Simulation summary

We ran G₀W₀@r²SCAN + r²SCAN relaxation energies on Ru on Zr's site in Pb2ZrTiO6 (R3m) (remark: less sure for a partly filled d or f shell; a charge may not be stable; the host's gap is unsure; not converged with the cell's size; not checked against measurements) and found that its (3+/4+) transition level above the valence band is 0.54 eV and its (2−/−) double acceptor level above the valence band is 2.65 eV.

When the point defect Pb(Ca) in fluorite CaF₂ is calculated with G₀W₀@r²SCAN + r²SCAN relaxation energies (remark: spin-orbit coupling matters here, and is left out; an unsure finite-size correction; the host's gap may be too narrow; not converged with the cell's size; not checked against measurements), the (3−/2−) triple acceptor level above the valence band is 10.21 eV.

When La interstitial in a-CaMgSi₂O₆ (average of the lowest-energy sites of the cells) is calculated with DD-PBE0 on r²SCAN geometries (remark: not checked against measurements; a learned potential made the glass), the (+/3+) transition level above the valence band is 5.39 eV.

We ran DFT-r2SCAN on the (Nᵢ + Bi(Si)) complex in Si (lowest-energy configuration for each charge state) and found that its (0/+) donor level above the valence band is 0.15 eV, its pressure coefficient of the (+1/0) charge transition level with respect to the valence band edge is 3 meV/GPa and its pressure derivative of the (+1/0) level depth below the conduction-band minimum is -21 meV/GPa.

When the point defect Pt(Y) in trigonal YOF is calculated with DFT-HSE06 (remark: spin-orbit coupling matters here, and is left out; less sure for a partly filled d or f shell; the carriers may be the host's own; a charge may not be stable; the host's gap may be too narrow), the (2+/3+) triple donor level above the valence band is 0.51 eV and the (2+/3+) triple donor level below the conduction band is 6.13 eV.

When the point defect Feᵢ in orthorhombic ZrO₂ (Pca2₁) is calculated with r²SCAN with HSE06 band edges (remark: a lower state may be missing; less sure for a partly filled d or f shell; a charge may not be stable; the host's gap may be too narrow), the (0/+) donor level above the valence band is 4.05 eV, the (0/+) donor level below the conduction band is 1.45 eV, the (−/0) acceptor level above the valence band is 4.18 eV and the (−/0) acceptor level below the conduction band is 1.32 eV.

We ran DFT-HSE06 on the point defect Sb(Y) in cubic Y₂O₃ (6-fold O-coordinated Y site, mean distance 2.28 Å, total magnetic moment 0 μB for q = -2 and 1 μB for q = -3) (remark: it has rearranged away from the named sites; one charge is never the lowest (negative U); the host itself traps this carrier about as well) and found that its (3−/2−) triple acceptor level above the valence band is 5.48 eV and its (3−/2−) triple acceptor level below the conduction band is 0.18 eV.

We ran DFT-HSE06 on the point defect P(Cd) in cubic Mg₃CdTe₄ (P4̄3m) (alloy with an ordered atomic arrangement) (remark: spin-orbit coupling matters here, and is left out; the host's gap may be too narrow) and found that its (2−/−) double acceptor level above the valence band is 2.15 eV and its (2−/−) double acceptor level below the conduction band is 0.61 eV.

When Cr interstitial in a-Si₃N₄ (average of the lowest-energy sites of the cells) is calculated with r²SCAN+rVV10 on r²SCAN geometries (remark: not checked against measurements; a learned potential made the glass; the guest binds to a flaw of the glass in some cells), the (2+/3+) triple donor level above the valence band is 0.39 eV and the (0/2+) transition level above the valence band is 1.39 eV.

We ran dielectric-dependent range-separated hybrid r²SCAN on Se on S's site in free-standing monolayer SnS (puckered) (remark: the defect holds the carrier little better than the perfect sheet does; an unsure charge correction; such values missed their lab check) and found that its (2−/0) transition level above the valence band is 2.88 eV, its (2−/0) transition level below the conduction band is 0.20 eV, its absolute (0/-2) transition level (vacuum level = 0) is -2.79 eV, its (0/2+) transition level above the valence band is 0.30 eV, its (0/2+) transition level below the conduction band is 2.78 eV and its absolute (+2/0) transition level (vacuum level = 0) is -5.37 eV.

When interstitial Li in zinc-blende InSb (F-43m) is calculated with HSE06 + a hydrogenic model with r²SCAN's band mass (remark: an unsure finite-size correction; a lower state may be missing; spin-orbit coupling matters here, and is left out; this method missed its lab check), the (0/+) donor level above the valence band is 0.36 eV and the (0/+) donor level below the conduction band is 0.00 eV.

We ran r²SCAN+rVV10 with HSE06 band edges + a hydrogenic model with r²SCAN's band mass on the point defect Sr(Sb) in monoclinic BiSbTe₃ (P2/m) (alloy with an ordered atomic arrangement) (remark: an unsure finite-size correction; spin-orbit coupling matters here, and is left out; this method missed its lab check) and found that its (−/0) acceptor level above the valence band is 0.00 eV and its (−/0) acceptor level below the conduction band is 0.60 eV.

When the point defect Zn(Ti) in anatase TiO₂ (I4₁/amd) (spin-polarized, total moment 1 μB at charge state -1 and 0 μB at charge state -2) is calculated with DFT-HSE06 (remark: one charge is never the lowest (negative U)), the (2−/−) double acceptor level above the valence band is 1.03 eV and the (2−/−) double acceptor level below the conduction band is 2.64 eV.

When the point defect Ca(Ge) in zincblende GeSi is calculated with G₀W₀@r²SCAN + r²SCAN relaxation energies (remark: not converged with the cell's size; a charge may not be stable; not checked against measurements), the (−/0) acceptor level above the valence band is 0.49 eV.

We ran DFT-r2SCAN on Ni interstitial in a-SnO₂ (average of the lowest-energy sites of the cells) (remark: not checked against measurements; a learned potential made the glass; charge or spin leaves the guest in some cells) and found that its (2+/3+) triple donor level above the valence band is 0.61 eV.

We ran DFT-r2SCAN on B on C's site next to a vacancy of Si in 4H-SiC (P63mc) (on the hexagonal site of Si and the quasi-cubic site of C, net spin 0 μB at charge +3 and 1 μB at charge +2) (remark: it has rearranged away from the named sites; the spin is unsure; may be a broken-symmetry spin state; one charge is never the lowest (negative U); this method missed its lab check) and found that its (2+/3+) triple donor level above the valence band is 0.24 eV and its (2+/3+) triple donor level below the conduction band is 2.36 eV.